monoclinic HfO2(010) between molybdenum(110) electrodes, Mo atom (bonded to 1 H at 1.78 Å and 10 Mo at 2.69 to 3.15 Å; bonded to the added H; in the electrode's outer plane) at H on O's site (1.8 Å into the monoclinic HfO2(010) from the electrode's outer plane) in a stack by r2SCAN ΔSCF (remark: atoms' shifts narrowly missed their lab check; one small model of the interface; atoms move off their sites) -> change in the same atom's Mo 3d binding energy on introducing the defect 0.14 eV
2H-MoS2 [P63/mmc], Cl-P pair (Cl(S)–P(S)), 2H polytype, at the measured lattice, charge 0, atom: Mo with 4 S at 2.39 to 2.40 Å, 1 P at 2.43 Å and 1 Cl at 2.46 Å, 2.4 Å from the defect by HSE06 ΔSCF on r2SCAN geometries (remark: such values missed their lab check, which had only other elements) -> change in molybdenum 3d binding energy from its perfect-crystal value -0.10 eV